DFT results

Q: What does r²SCAN give for RhSn10Ge4SbO32 (space group Fmmm, orthorhombic)?
A: The B0 is 215 GPa.

Task: estimate the r2SCAN+U result for SrFe2O4 (space group I422, tetragonal).
Answer: B0 65 GPa

Task: estimate the r²SCAN result for KSbS2 (space group P1, triclinic).
Answer: B0 9 GPa

Task: estimate the r2SCAN+rVV10 result for LaBiS (space group P4/nmm, tetragonal).
Answer: B0 69 GPa

Q: What does r2SCAN+rVV10 give for Li5Ga2C12 (space group P-3m1)?
A: The B0 is 115 GPa.

Task: estimate the r2SCAN+rVV10 result for AgMgPS4 (space group Pna21).
Answer: B0 39 GPa

Q: What does r²SCAN give for Sc3SeS2 (space group Immm, orthorhombic)?
A: The B0 is 99 GPa.

Q: What does r²SCAN give for CaLa2Al3O9 (space group P-3c1, trigonal)?
A: The B0 is 196 GPa.